SrCa3Pd4Cu2Ge6 (Cm) by PET-OMat-S (machine-learned potential) => modulus of rigidity (Hill average) 25.98 GPa, isotropic Young's modulus in the Voigt–Reuss–Hill (VRH) scheme 69.14 GPa, maximum zone-centre phonon frequency ω_max of the modelled cell 243.8 cm^-1, energy relative to the composition-weighted average of Ca2Pd2CuGe3 and Sr2Pd2CuGe3 in their Amm2 forms 0.455 meV per atom, Hill-averaged Poisson ratio 0.331, polycrystalline longitudinal sound velocity 4.094 km/s
orthorhombic ZnP2O4H4 (No. 51), Cl_O (2-fold site), substituted fraction x = 1/16 by r2SCAN+D3(BJ) => computed maximum gap around the Fermi energy 2.600 eV, computed gap between the highest occupied and lowest unoccupied levels 1.222 eV
trigonal LiBa3Ta2O9 (No. 164) by LAK => density of states within about 0.4 eV of the Fermi energy 0.625 states/eV per atom
HfZr2S6, Sb_Hf in a sheet, substituted fraction x = 1/4 by HSE12s => ionization potential (IP) 6.47 eV
rhombohedral CdSnAsSb (No. 160) by DFT (r2SCAN) => density of states within about 0.4 eV of the Fermi energy 0.077 states/eV per atom
tetragonal CaCo2N2 (No. 140) by DFT-PBEsol => maximum zone-centre phonon frequency ω_max of the modelled cell 1004 cm^-1
TaV2Si6 (C222), neutral V vacancy, 36-atom cell by DFT (r2SCAN) => density of states within about 0.4 eV of the Fermi energy 0.357 states/eV per atom
Hf2WTiO8 (Immm) by DFT-PBEsol => magnetization M 0.16 μB/atom
orthorhombic Cr3C2 (No. 63), Si_C (6-fold site), substituted fraction x = 1/12 by DFT-PBEsol => density of states within about 0.4 eV of the Fermi energy 0.805 states/eV per atom
monoclinic Au5Ag2 (No. 15), (001) surface, film thickness 3.7 Å by rev-vdW-DF2 => workfunction 5.00 eV
tetragonal V3Au2 (No. 139), (110) surface, film thickness 6.5 Å by hybrid DFT (HSE06) (remark: doubtful: it includes the strain energy of another functional's geometry) => surface energy 1.81 J/m2
orthorhombic Mn5Ga6 (No. 71) by DFT-PBEsol => volume per atom 13.3 A^3/atom